Computed values

| formula | case | method | remark | adsorption energy, negative when adsorption is favourable [eV] |
|---|---|---|---|---|
| HCl adsorbed on α-quartz SiO2(10-10) with 7.6 vicinal silanols per nm² | coverage 0.76 per nm², intact | RPBE-D3//r²SCAN+rVV10 | the same calculation in r2SCAN+rVV10 missed its lab check | -0.30 |
| EtOH adsorbed on bare Si(100), with buckled dimers (p(2×2)) | coverage 0.85 per nm², intact | rev-vdW-DF2//r²SCAN+rVV10 | the same calculation in r2SCAN+rVV10 missed its lab check | -1.14 |